the gas-phase reaction SnF4(NHMe2) → SnF4 + HNMe2 was studied in ωB97M(2)//PBE0-D3(BJ) (remark: not checked against measurements), where its bond dissociation energy at 298 K (as an enthalpy) equals 139.9 kJ/mol.

The reaction HCl(g) → HCl(surface, split or whole) on rearranged NH2/NH-terminated amorphous Si3N4 after adsorption of 3.4 HCl/nm² (A = 1.16 nm² per surface cell) was studied in HSE06//r2SCAN+rVV10 (remark: not checked against measurements; a rebuilt layer, which a real surface needn't reach; its edge-sharing tetrahedra may be unusually reactive; one patch of a glass that a learned potential made), where its cumulative average reaction energy up to this coverage, starting from zero equals -1.37 eV and its mean reaction energy between 1.7 nm⁻² and this coverage equals -1.17 eV.

A C atom (in CH3N; bonded to 3 H and N) of the adsorbed product of the step NMe2* → NMe* + CH3* (earlier: NMe2 is adsorbed alone) on bare (110)-oriented molybdenum surface (adsorbed at an areal density of 0.89/nm²) was studied in PBEsol ΔSCF on r2SCAN+rVV10 geometries (remark: its lab check passed, but had no case like this; the product may have lower forms), where its binding energy of the C 1s photoemission line (zero at the Fermi level, calibrated using one measured line) equals 285.21 eV.

dissociative electron capture by gaseous AsHF2 to give AsF2 + H⁻ was studied in ωB97M-V//ωB97X-D3(BJ) (remark: not checked against measurements), where its thermochemical reaction threshold ΔE(0 K) equals 2.05 eV.